First-principles data

[r²SCAN] InTi2Se4 (Fd-3m): bulk modulus = 68 GPa
[r²SCAN] Lu3MgZrN5 (lutetium magnesium zirconium nitride) (P3m1): bulk modulus = 181 GPa
[r²SCAN] intermetallic CoRu7 (P-6m2): bulk modulus = 313 GPa
[r2SCAN+rVV10] LiCuZnIn2Te5 (P1): bulk modulus = 40 GPa
[r²SCAN] Al2O3 (aluminum oxide) (R-3m): bulk modulus = 87 GPa [observed: Al2O3 (corundum, R-3c): bulk modulus 254 GPa (polycrystal, 298 K)]
[r2SCAN+rVV10] K3SbSeTe3 (R3m): bulk modulus = 15 GPa
[r2SCAN+rVV10] Mg2(CH2O2N)(BO3) (P21): bulk modulus = 26 GPa
[r2SCAN+U] Mg2FeScMo2O8 (Pmma): bulk modulus = 164 GPa